Computed values

LAK on r2SCAN geometries predicts that an In atom (with a share of the trapped electrons; neighbours O at 2.11, 2.13, 2.13 and 2.23 Å; nearest metal In at 3.07 Å; 2.0 Å from the defect) at an O vacancy (charge 0; the missing O was bonded to 3 In; nearest metals In at 1.6 Å, In at 2.0 Å, In at 2.1 Å, Zn at 3.6 Å and Zn at 3.6 Å) in amorphous In-Zn oxide (In:Zn = 2:1) (remark: such values missed their lab check, which had only other elements; a learned potential made the glass) has an indium-115 quadrupolar coupling C_Q of -109 MHz and an electric-field-gradient (EFG) asymmetry η of 0.54.
HSE06 on r2SCAN geometries gives an In atom (bonded to 6 O; 3.52 Å from the defect) at an O vacancy with one H 3.9 Å away (charge -1; as H on metal; the missing O was bonded to 1 In, 2 Ga and 1 Zn; the metals nearest to the vacant site are Ga at 1.8 Å, In at 2.0 Å, In at 2.2 Å, Zn at 2.5 Å and In at 3.2 Å) in a-InGaZnO (In:Ga:Zn = 1:2:1) (remark: such values missed their lab check, which had only other elements; a learned potential made the glass; the structure isn't a minimum in HSE06; metals trap two of the electrons, and in HSE06 such forms are almost never as stable as charge +1) an indium-115 quadrupolar coupling C_Q of -436 MHz.
LAK on r2SCAN geometries gives an In atom (bonded to 5 O; 3.63 Å from the defect) at an O vacancy with one H 3.2 Å away (charge -1; as H on metal; the missing O was bonded to 4 Zn; the metals nearest to the vacant site are Zn at 1.5 Å, Zn at 1.6 Å, Zn at 2.0 Å, Zn at 2.7 Å and Zn at 3.2 Å) in a-InZnO (In:Zn = 1:3) (remark: such values missed their lab check, which had only other elements; a learned potential made the glass; it may ionize in a larger cell; metals trap two of the electrons, and in HSE06 such forms are almost never as stable as charge +1) an indium-115 quadrupolar coupling C_Q of -185 MHz.
r2SCAN with semicore states predicts that an In atom (bonded to 5 O at 2.10 to 2.28 Å) in a-InGaZnO (In:Ga:Zn = 10:1:1) (undefected host, quenched structure no. 5) (remark: such values missed their lab check, which had only other elements; a learned potential made the glass) has an indium-115 quadrupolar coupling C_Q of 242 MHz.
DFT (r2SCAN) gives an In atom (bonded to 6 O; 3.67 Å from the defect) at an O vacancy holding two H (charge 0; as two H on metals; the missing O was bonded to 1 In and 2 Ga; nearest metals In at 1.9 Å, Ga at 2.0 Å, Ga at 2.5 Å, Ga at 3.2 Å and Ga at 3.6 Å) in amorphous In-Ga-Zn oxide (In:Ga:Zn = 2:3:1) (remark: such values missed their lab check, which had only other elements; a learned potential made the glass; includes a lasting rearrangement of the glass) an indium-115 quadrupolar coupling C_Q of 192 MHz and an electric-field-gradient (EFG) asymmetry η of 0.19.
LAK on r2SCAN geometries gives an In atom (bonded to 6 O at 2.05 to 2.32 Å) in a-InGaO (In:Ga = 2:1) (undefected host, quenched structure no. 4) (remark: such values missed their lab check, which had only other elements; a learned potential made the glass) an indium-115 quadrupolar coupling C_Q of -195 MHz.
DFT (r2SCAN) gives an In atom (bonded to 7 O; to 6 O without the defect; 3.19 Å from the defect) at an O vacancy with one H 3.7 Å away (charge -1; as H on metal; the missing O was bonded to 3 In; the metals nearest to the vacant site are In at 1.9 Å, In at 2.0 Å, In at 2.4 Å, In at 2.7 Å and Zn at 4.0 Å) in a-InZnO (In:Zn = 5:1) (remark: such values missed their lab check, which had only other elements; a learned potential made the glass; the structure isn't a minimum in HSE06; it may ionize in a larger cell; metals trap two of the electrons, and in HSE06 such forms are almost never as stable as charge +1) an indium-115 quadrupolar coupling C_Q of 214 MHz and an electric-field-gradient (EFG) asymmetry η of 0.54.
LAK on r2SCAN geometries gives an In atom (with a share of the trapped electrons; neighbours O at 2.23, 2.23, 2.25 and 2.41 Å; nearest metal In at 2.98 Å; 1.84 Å from the defect) at an O vacancy holding one H (charge -1; as H on metal; the missing O was bonded to 3 In; nearest metals In at 1.7 Å, In at 1.8 Å, In at 2.2 Å, Zn at 3.1 Å and In at 3.2 Å) in a-InGaZnO<sub>4</sub> (remark: such values missed their lab check, which had only other elements; a learned potential made the glass; it may ionize in a larger cell; metals trap two of the electrons, and in HSE06 such forms are almost never as stable as charge +1; the sign means little, as η is near 1) an indium-115 quadrupolar coupling C_Q of -137 MHz and an electric-field-gradient (EFG) asymmetry η of 0.82.
DFT (r2SCAN) gives an In atom (bonded to 6 O; 3.19 Å from the defect) at an O vacancy holding two H (charge +2; as one H on metal and a hydroxyl; the missing O was bonded to 1 In and 2 Ga; nearest metals Ga at 1.9 Å, In at 2.2 Å, Ga at 2.5 Å, Ga at 2.8 Å and Ga at 3.6 Å) in amorphous In-Ga oxide (In:Ga = 1:2) (remark: such values missed their lab check, which had only other elements; a learned potential made the glass) an indium-115 quadrupolar coupling C_Q of -254 MHz and an electric-field-gradient (EFG) asymmetry η of 0.53.
DFT (r2SCAN) gives an In atom (bonded to 6 O; 3.68 Å from the defect) at an O vacancy (charge 0; the missing O was bonded to 2 In and 1 Ga; nearest metals In at 1.6 Å, Ga at 1.6 Å, In at 2.3 Å, In at 3.2 Å and Ga at 3.5 Å) in amorphous In-Ga oxide (In:Ga = 3:1) (remark: such values missed their lab check, which had only other elements; a learned potential made the glass) an indium-115 quadrupolar coupling C_Q of -362 MHz and an electric-field-gradient (EFG) asymmetry η of 0.44.
HSE06 on r2SCAN geometries predicts that an In atom (bonded to 6 O; 3.11 Å from the defect) at interstitial H (charge -1; as a hydroxyl; nearest metals Zn at 2.4 Å, In at 2.5 Å, Zn at 2.7 Å, In at 2.8 Å and In at 3.0 Å) in a-InGaZnO (In:Ga:Zn = 4:1:1) (remark: such values missed their lab check, which had only other elements; a learned potential made the glass; it may ionize in a larger cell; metals trap two of the electrons, and in HSE06 such forms are almost never as stable as charge +1) has an indium-115 quadrupolar coupling C_Q of -216 MHz.
HSE06 on r2SCAN geometries predicts that an In atom (bonded to 6 O; 3.76 Å from the defect) at interstitial H (charge -1; as H on metal; nearest metals In at 1.9 Å, In at 2.0 Å, In at 2.9 Å, In at 3.3 Å and In at 3.4 Å) in amorphous In2O3 (remark: such values missed their lab check, which had only other elements; a learned potential made the glass; the structure isn't a minimum in HSE06; usually not the lowest form at this charge) has an indium-115 quadrupolar coupling C_Q of -272 MHz.
r2SCAN with semicore states predicts that an In atom (bonded to 5 O at 2.05 to 2.21 Å) in a-InGaZnO (In:Ga:Zn = 2:1:3) (undefected host, quenched structure no. 7) (remark: such values missed their lab check, which had only other elements; a learned potential made the glass) has an indium-115 quadrupolar coupling C_Q of 114 MHz.
r2SCAN with semicore states predicts that an In atom (bonded to 6 O at 2.07 to 2.35 Å) (the higher in coupling of 2 such) in a-InGaZnO (In:Ga:Zn = 3:1:1) (undefected host, quenched structure no. 7) (remark: such values missed their lab check, which had only other elements; a learned potential made the glass; the sign means little, as η is near 1) has an indium-115 quadrupolar coupling C_Q of 225 MHz.
DFT (r2SCAN) predicts that an In atom (with a share of the trapped electrons; neighbours O at 2.25, 2.26, 2.34, 2.34 and 2.43 Å; nearest metal Zn at 2.97 Å; 2.41 Å from the defect) at interstitial H (charge -1; as a hydroxyl; nearest metals Zn at 2.4 Å, In at 2.4 Å, Zn at 2.4 Å, In at 2.5 Å and Zn at 2.9 Å) in amorphous In-Ga-Zn oxide (In:Ga:Zn = 5:1:6) (remark: such values missed their lab check, which had only other elements; a learned potential made the glass; the structure isn't a minimum in HSE06; it may ionize in a larger cell; metals trap two of the electrons, and in HSE06 such forms are almost never as stable as charge +1) has an indium-115 quadrupolar coupling C_Q of -160 MHz and an electric-field-gradient (EFG) asymmetry η of 0.26.
LAK on r2SCAN geometries gives an In atom (bonded to 4 O at 2.05 to 2.10 Å) in a-InZnO (In:Zn = 1:2) (undefected host, quenched structure no. 5) (remark: such values missed their lab check, which had only other elements; a learned potential made the glass) an indium-115 quadrupolar coupling C_Q of -208 MHz.